DFT results

LAK predicts that Mg<sub>6</sub>SiSnGe [Imm2] (remark: doubtful: it includes the strain energy of another functional's geometry) has an E<sub>mix</sub> (ref. Mg<sub>6</sub>SiGe<sub>2</sub> and Mg<sub>6</sub>SiSn<sub>2</sub>, both Immm) of 10.02 meV per atom.